{"formula": "amorphous Ga-Zn oxide (Ga:Zn = 5:1)", "case": "O atom (of a hydroxyl; neighbours Ga at 1.89 Å (which has 4 O), Ga at 1.89 Å (4 O); H at 0.973 Å; 0.97 Å from the defect) at interstitial H (charge +1; as a hydroxyl; nearest metals Ga at 2.4 Å, Ga at 2.4 Å, Ga at 2.8 Å, Ga at 3.0 Å and Ga at 3.1 Å)", "xc": "HSE06 ΔSCF on r²SCAN geometries", "remark": "a learned potential made the glass; without the cell's charged background, about 0.2 eV higher per unit of positive charge", "O 1s binding energy relative to the average for oxygen in the defect-free film [eV]": 2.02}
{"formula": "H-terminated Si(100)-(2×1), one H per dimer atom", "case": "etch step (*Si)2SiI2 + I(g) → (*Si)SiI3 + *Si• (I• breaking the Si-Si back bond; once the site has reacted with 1 HI), periodic surface cell, 1.18 nm² in area", "xc": "HSE06-D3(BJ)//r²SCAN+rVV10 with a CCSD(T) cluster correction", "remark": "this method missed its lab check on barriers; a barrierless path may exist; a structure isn't fully relaxed; its electronic state is in doubt; semilocal DFT tends to lower or remove radicals' barriers", "Ea from the adsorbed state [eV]": 0.35, "reverse activation barrier, Ea,rev [eV]": 0.53}
{"formula": "amorphous In-Ga-Zn oxide (In:Ga:Zn = 1:3:6)", "case": "O atom (bonded to 3 Zn; 3.06 Å from the defect) at an O vacancy (charge +2; the missing O was bonded to 1 In and 3 Zn; nearest metals Zn at 2.0 Å, Zn at 2.0 Å, In at 2.4 Å, Zn at 2.5 Å and Zn at 2.9 Å)", "xc": "HSE06 on r²SCAN geometries", "remark": "such values missed their lab check; a learned potential made the glass", "¹⁷O quadrupole coupling constant (C_Q) [MHz]": 3.71}
{"formula": "Ir(C₂H₄) on Ir(111) with 5.8 preadsorbed N atoms per nm²", "case": "slab area 1.03 × 10⁻¹⁴ cm² per cell", "xc": "r²SCAN+rVV10//rev-vdW-DF2", "remark": "the same calculation in rev-vdW-DF2 missed its lab check on clean surfaces", "formation energy relative to Ir(s), CH₄(g) and H₂(g) [eV]": 2.75, "coverage-induced change in adsorption energy from the clean surface (positive if weaker) [eV]": 0.55}
{"formula": "NiSi₂", "case": "open ledge with line direction [11-2] on the (111)-oriented surface, fluorite type, unreconstructed, terraces terminated by a complete Si-Ni-Si triple layer, single-layer step, from the vicinal (375) surface with 9.5 Å terraces, second-lowest-energy edge termination in PBEsol at mid-range chemical potentials, least-coordinated atom Si with 5 neighbours, stoichiometric, for the Si atom with 9 neighbours within 2.80 Å", "xc": "DFT (PBEsol)", "displacement u⊥ from the bulk lattice site (normal to the vicinal plane, positive outwards) [angstrom]": 0.09, "mean signed deviation of bond lengths from their bulk values [%]": 0.0}
{"formula": "Rh", "sg": "Fm-3m", "case": "triangular 10-atom Rh island on the (111) surface, unreconstructed, one layer high on the crystal's own sites, 6×6 cell, bounded by A steps (square microfacets)", "xc": "DFT (PBEsol)", "energy gain upon relaxation [eV]": 0.52, "average bond distance d_avg within the island [angstrom]": 2.598, "average height above the clean terrace [angstrom]": 2.08}
{"formula": "amorphous In-Zn mixed oxide with a molar In-to-Zn ratio of 2:1", "case": "O atom (bonded to 2 In and 2 Zn at 1.93 to 2.32 Å), no defects, quench #7", "xc": "LAK on r²SCAN geometries", "remark": "such values missed their lab check; a learned potential made the glass", "¹⁷O quadrupole coupling constant (C_Q) [MHz]": -3.20}
{"formula": "bare (111) surface of cubic bixbyite In₂O₃", "case": "etch step *InCl + HCl(g) → *InCl-Cl + H (on 1 O) (HCl splitting its H-Cl bond; once the site has reacted with 1 HCl), simulation box with 1.78 nm² in-plane area", "xc": "rev-vdW-DF2//r²SCAN+rVV10", "remark": "not checked against measurements; other bonds change too; the product isn't quite the equation's", "reaction energy from separated reactants to product [eV]": -1.07}
{"formula": "fluorinated m-HfO₂(-111) slab with 18.3 F atoms per nm² of surface", "case": "I atom (bonded to Hf, and to Hf of the surface) of intact adsorbed HfI4, coverage = 0.76/nm2", "xc": "PBEsol ΔSCF on r²SCAN+rVV10 geometries", "remark": "not checked against measurements; the surface is metastable, as it has a lower form; at best metastable, as a reacted form is lower; a bond of the surface opens", "I 3d5/2 XPS chemical shift referenced to the I atom bonded to Hf in the free HfI₄ molecule [eV]": -0.88}
{"formula": "gaseous AcOtBu", "case": "name: tert-butyl acetate", "xc": "binary-encounter-Bethe (BEB) theory on G0W0 levels//ωB97X-D3(BJ)", "remark": "not checked against measurements", "total EI cross section (100 eV) [Å²]": 19.0, "total EI cross section (200 eV) [Å²]": 15.4, "total EI cross section (500 eV) [Å²]": 9.20, "total EI cross section (1000 eV) [Å²]": 5.61}
{"formula": "Co atom dissolved interstitially in amorphous GeO₂", "case": "average of the lowest-energy sites of the cells", "xc": "r²SCAN+rVV10 on r²SCAN geometries", "remark": "not checked against measurements; a learned potential made the glass; inside a band", "(3+/2+) triple donor level above the valence band [eV]": -0.35}
{"formula": "extra Cl atom at an interstitial site near the amorphous Al₂O₃/amorphous InGaZnO₄ interface", "case": "0.9 Å deep in a-InGaZnO₄ from interface 1, coordination 1 Ga + 1 Zn (q = +1), 1 Ga + 1 Zn (q = -1)", "xc": "hybrid DFT (HSE06)", "remark": "one site in one model; shallow levels aren't counted; includes a wider rearrangement of the stack; the defect moves or rebonds away from this site", "stable charge state at the a-InGaZnO₄ VBM [e]": 1, "equilibrium charge state at EF = EC in a-InGaZnO₄ [e]": -1}
{"formula": "rock-salt MgO", "case": "F-Sc pair (F_O–Sc_Mg), charge +1, spin 1/2, about C2v symmetry, nucleus: O with 5 Mg at 2.04 to 2.12 Å and 1 Sc at 2.16 Å, 2.16 Å from the atom with the most spin", "xc": "r²SCAN on HSE06 geometries", "remark": "in a test radical the isotropic part was over 25% off the all-electron value", "¹⁷O isotropic hyperfine coupling constant [MHz]": -3.31, "anisotropic ¹⁷O hyperfine coupling constant b (A∥ = a + 2b) [MHz]": -4.45}
{"formula": "Si₂H₆* dissociation to SiH₃SiH₂* and H* on the Co/Si-terminated CoSi(100) surface at a preadsorbed CH₂CHCH₂ coverage of 3.4 nm⁻²", "case": "slab area 1.17 × 10⁻¹⁴ cm² per cell", "xc": "r²SCAN+rVV10//rev-vdW-DF2", "remark": "the same calculation in rev-vdW-DF2 missed its lab check on clean surfaces' barriers; the layer rearranges into a higher form than its reference, and a lower one may exist; the slab's lower magnetic state isn't used", "transition-state energy relative to the separately adsorbed products [eV]": 0.03, "transition-state energy referenced to the vapor-phase reactant [eV]": -2.02, "transition-state destabilisation relative to the clean surface, both energies referenced to the gas (positive = less stable) [eV]": 0.44}
{"formula": "diamond (C)", "case": "Ge-C pair (Ge_C–Cᵢ), charge -1, Cs symmetry, local vibrational mode: the 4th highest of 5 found about its light atoms, mostly of atoms other than the defect's C", "xc": "DFT (r2SCAN)", "remark": "the defect has a further local mode, which wasn't calculated", "squared amplitude of the mode's normalized mass-weighted eigenvector on one C atom 1.32 Å from the defect's C": 0.42, "squared amplitude of the normalised mass-weighted eigenvector on a nearby C atom (highest value among 4 such atoms)": 0.13, "squared amplitude of the mode's normalized mass-weighted eigenvector on one C atom 1.40 Å from the defect's C": 0.10, "fraction of the mode's kinetic energy on a nearby C atom (2nd largest contribution among 4 such atoms)": 0.07, "modal KE fraction (nearby C, 3rd highest value of 4)": 0.06, "mode kinetic energy fraction on the 4th-largest contributor of 4 nearby C atoms": 0.03}
{"formula": "attack by two HF(aq) on the SiN_x model cluster Si(NHSiH₃)₂(NH₂)-NHSiH₃ with rupture of the Si–N bond", "case": "explicit solvation by 3 extra waters, 1 molar etchant in preassociated form, associative channel", "xc": "PBE0-D3(BJ)/SMD//B3LYP-D4", "remark": "this method missed its lab check; ωB97M-V's Si-N barriers are far below those from measured etch rates", "Gibbs free energy barrier at 25 °C (largest rise from the reactants or any preceding minimum) [kJ mol⁻¹]": 42.8, "log10 of the Eyring rate constant per bond (s⁻¹) at 25 °C and 1 M preassociated etchant": 5.3}
{"formula": "Si₂N₂O", "case": "PKA on the O sublattice, Si2N2O-type structure (a > b > c), 2 Si neighbours, 200 atoms, 0 K, knock-on launched ≈3° from [001], 79° off the nearest bonded-neighbour direction, 0.2 Å impact parameter with the O atom 4.8 Å ahead, single 17.2 eV recoil", "xc": "r²SCAN molecular dynamics", "remark": "may be off, as a trajectory didn't conserve energy well", "recoil atom kinetic energy after 28 fs [eV]": 3.01, "recoil atom kinetic energy after 41.03 fs [eV]": 2.42, "recoil atom kinetic energy after 63.31 fs [eV]": 0.05, "recoil atom kinetic energy after 93.11 fs [eV]": 0.08, "recoil atom kinetic energy after 140.43 fs [eV]": 0.18, "recoil atom kinetic energy after 210.65 fs [eV]": 0.35}
{"formula": "adsorbed H₂O on the ruthenium (0001) surface already bearing 1.9 methylcyclopentadienyl groups per square nanometer", "case": "slab area 1.59 × 10⁻¹⁴ cm² per cell", "xc": "rev-vdW-DF2", "remark": "this method missed its lab check on clean surfaces; the clean surface's cell may differ in width", "coverage-induced change in adsorption energy from the clean surface (positive if weaker) [eV]": 0.08}
{"formula": "w-AlN", "case": "C-S pair (C_N–S_N), charge +1, spin 1/2, about Cs symmetry, nucleus: Al with 3 N at 1.88 to 1.90 Å and 1 C at 1.94 Å, 1.94 Å from the atom with the most spin, mean of 2 alike", "xc": "hybrid DFT (HSE06)", "remark": "the isotropic part lacks core polarization", "²⁷Al principal hyperfine constant Aii (smallest in magnitude) [MHz]": -26.1, "intermediate-magnitude principal value of the ²⁷Al hyperfine tensor [MHz]": -27.2, "aluminum-27 A-tensor principal value with the largest magnitude [MHz]": -27.7}
{"formula": "ZrN", "sg": "Fm-3m", "case": "(110)[1-10] shear test under a steady hydrostatic tensile preload of 2 GPa, otherwise free to deform, stress and strain zeroed after preloading", "xc": "DFT (r2SCAN)", "remark": "past the first instability in r2SCAN", "ρv² of the slowest elastic wave under 14% shear strain [GPa]": 54.9, "ρv² of the slowest elastic wave under 17.5% shear strain [GPa]": 7.0}
{"formula": "RhAl", "sg": "Pm-3m", "case": "I hopping between interstitial positions", "xc": "PBEsol + harmonic transition-state theory on rescaled r²SCAN geometries and vibrations", "remark": "not checked against measurements; the small cell strains the interstitial, raising its energy; the small cell strains the saddle, raising its energy; most of the impurity would be trapped at vacancies, so a measured diffusivity would be lower", "log₁₀ D (D in m²/s) at 100 °C": -17.0, "log₁₀ D (D in m²/s) at 400 °C": -12.6, "log₁₀ D (D in m²/s) at 800 °C": -10.6, "activation energy for diffusion from the Arrhenius slope at 400 °C [eV]": 0.73, "base-10 logarithm of the Arrhenius prefactor for diffusion in m²/s at 400 °C": -7.2}
{"formula": "low quartz (SiO₂)", "case": "Al-C pair (Al_Si–C_Si), overall spin moment 2 μB when the defect charge is +1, 1 μB when it is 0", "xc": "HISS + one-dimensional multiphonon theory with HSE06 coupling", "remark": "the carrier changes its orbital on the way; from an extrapolated curve; near or past the s-wave limit, so it only shows fast capture; such values missed their lab check badly, and real capture can be far faster", "direct MPE hole capture cross section at 300 K (initial charge 0) [cm²]": 1.7e-14}
{"formula": "wurtzite GaN", "sg": "P6₃mc", "case": "W at an interstitial site, charge +1, spin 1/2, about Cs symmetry, nucleus: N with 3 Ga at 1.96 to 2.00 Å and 1 W at 2.15 Å, 2.15 Å from the atom with the most spin, mean of 2 alike", "xc": "hybrid DFT (HSE06)", "spin-up minus spin-down p occupation in the atom's PAW sphere [electrons]": 0.035}
{"formula": "cubic Sc₂O₃", "case": "Zr-Zr pair (Zr_Sc–Zr_Sc), charge -2, on the Sc site with 6 O at 2.08 to 2.16 Å, atom: Sc with 6 O at 2.11 to 2.23 Å, 3.3 Å from the defect", "xc": "DFT (r2SCAN)", "Sc Bader charge q (ground state) [e]": 1.90}
{"formula": "breaking of the Si-N bond by OH⁻(aq) in SiN_x modeled as the cluster Si(NH₂)₃-NH₂", "case": "1 further explicit water, etchant at 1 mol/L, associative path", "xc": "PBE0-D3(BJ)/SMD//B3LYP-D4", "remark": "this method missed its lab check; in ωB97M-V/SMD it lies below a neighboring minimum, so is no barrier from that side; with so few waters the separated reactants lie too high, so the etchant seems too reactive", "G(TS2) − G(separated reactants) for H transfer at 25 °C [kJ mol⁻¹]": 32.6}
{"formula": "cubic Y₂O₃", "sg": "Ia-3", "case": "Zn substituting for Y, charge +1, spin 1, on the Y site with 6 O at a mean 2.28 Å, about C2 symmetry, nucleus: O with 1 Zn at 2.00 Å and 3 Y at 2.29 to 2.33 Å, 3.02 Å from the atom with the most spin, mean of 2 alike", "xc": "hybrid DFT (HSE06)", "remark": "a lower, rearranged state exists", "¹⁷O HFC principal value Aii (lowest in magnitude) [MHz]": 0.69, "¹⁷O principal hyperfine coupling constant (middle by magnitude) [MHz]": 1.03, "largest-magnitude principal value of the ¹⁷O hyperfine tensor [MHz]": -6.07, "core-polarization contribution to the ¹⁷O isotropic hyperfine coupling constant [MHz]": 1.98}
{"formula": "zinc-blende InP", "sg": "F-43m", "case": "In-on-P antisite, +3 charge state, S = 1/2, symmetry close to Cs", "xc": "hybrid DFT (HSE06)", "remark": "this charge is never the stable one", "combined contribution of all indium atoms to the net spin magnetisation [electrons]": 0.64, "combined contribution of all phosphorus atoms to the net spin magnetisation [electrons]": 0.36}
{"formula": "SiH3SiH2 adsorbed on Ni-terminated δ-Ni2Si(100) (axes b < a < c) precovered with 22.9 Ni per nm²", "case": "slab area 1.05 × 10⁻¹⁴ cm² per cell", "xc": "r²SCAN+rVV10//rev-vdW-DF2", "remark": "the same calculation in rev-vdW-DF2 missed its lab check on clean surfaces; may include the slab's own magnetism; a pose with a barely broken bond is lower; an adsorbed state may be short-lived; a bond is so stretched that an adsorbate may be little more than its pieces", "coverage-induced change in adsorption energy from the clean surface (positive if weaker) [eV]": 0.15}
{"formula": "substitutional In on an Hf site near the amorphous HfO₂/amorphous In₃GaZn₂O₈ interface", "case": "0.0 Å deep in the a-In₃GaZn₂O₈ layer measured from interface 1, bonded to 6 O", "xc": "TASK", "remark": "one site in one model; the glass itself may hold the carrier; involves a charge at which the stack's own anions bond to each other; the same calculation in HSE06 missed its lab check", "Et − Ev (+1/-1), a-In₃GaZn₂O₈ [eV]": 0.11}
{"formula": "non-defective Hf–O linkage near the a-HfO₂/a-SiO₂ heterointerface (model 2)", "case": "0.9 Å into the amorphous HfO2 from interface 1, total charge 0, reaction: among the atoms of Hf-O + H2, a step that breaks Hf-O and H-H and forms Hf-O, Hf-H, Hf-O and O-H", "xc": "RPBE", "remark": "one path at one site in one model; may include a change elsewhere in the stack; the end differs between HSE06 and r2SCAN; not checked against measurements", "energy change of the reaction (products minus reactants) [eV]": 0.54}
{"formula": "β-Si3N4", "sg": "P63/m", "case": "Rh on Si's site, charge +1, no free-carrier scattering, 1e20 defects/cm³, averaged over directions", "xc": "PBEsol (partly with r²SCAN force constants) + T-matrix and Boltzmann transport", "remark": "the same calculation in r2SCAN missed its lab check on dopants that give free carriers; the defect's scattering is probably a little low; may not be converged in the phonon mesh; this method makes the pure crystal's conductivity far too high", "lattice thermal conductivity at 300 K with defect scattering from force-constant changes only [W/mK]": 69.9}
{"formula": "AlN (wurtzite), B content 12.5% and La content 12.5% of cation sites", "case": "zero stress, single Al₃₆B₆La₆N₄₈ SQS, homogeneous polarization switching via the nonpolar h-BN-like phase", "xc": "r²SCAN+rVV10", "saddle-point volume per cation site [Å3]": 21.85, "axial ratio c/a of the saddle-point configuration": 1.253, "calculated Eg (at the transition state) [eV]": 1.88}